First-principles data

## gaseous Li(acac), acac: acetylacetonato
PBE0-D3(BJ) results
central-atom-to-ligand Li-O distance: 1.772 angstrom
intrinsic atomic orbital partial charge on the central lithium: 0.88 e
atoms-in-molecules (AIM) charge of the central Li atom: 0.91 e